DFT results

r2SCAN run on tetragonal vanadium pentoxide (V₂O₅) (I4/mmm), at p = 2.5 GPa finished: density of states within about 0.2 eV of the Fermi level = 0.240 states/eV per atom
PBEsol run on tetragonal molybdenum zirconium nitride MoZrN₂ (P4/mmm) (remark: without LO-TO splitting) finished: highest zone-center phonon frequency = 515 cm-1
HSE06 run on nickel oxide (NiO), free-standing 2D crystal, at the lattice parameters of CuO (remark: doubtful: this k-mesh is coarse for a metal) finished: work function = 5.16 eV
r2SCAN run on rhombohedral aluminum bromide Al₄Br₇ (R-3m), at the lattice parameters of In₄Br₇ finished: mean distance to the nearest neighbour = 2.562 Å, mean distance from the Al site to its first shell of neighbours = 2.873 Å